When a defect pair of germanium on the aluminum site and the nitrogen self-interstitial in w-AlN (charge +1, spin 1/2, about Cs symmetry, nucleus: N with 1 N at 1.34 Å, 1 Ge at 1.83 Å and 1 Al at 1.88 Å, part of the defect and with the most spin) is calculated with PBEsol on HSE06 geometries, the ¹⁴N isotropic hyperfine coupling constant is 11.9 MHz, the ¹⁴N anisotropic hyperfine constant b (A∥ = a + 2b) is 25.9 MHz, the ¹⁴N quadrupole coupling constant e²qQ/h is -2.34 MHz and the spin-up minus spin-down electron count in the atom's Voronoi cell is 0.503 electrons.

When a defect pair of fluorine on the oxygen site and a nitrogen-on-oxygen antisite defect in sinoite (Si₂N₂O) (charge +1, spin 1/2, about Cs symmetry, nucleus: N with 3 Si at 1.68 to 1.74 Å, 2.64 Å from the atom with the most spin, mean of 2 alike) is calculated with r2SCAN on HSE06 geometries (remark: in a test radical the isotropic part was over 25% off the all-electron value), the ¹⁴N isotropic hyperfine coupling constant is 9.70 MHz and the ¹⁴N anisotropic hyperfine constant b (A∥ = a + 2b) is 2.98 MHz.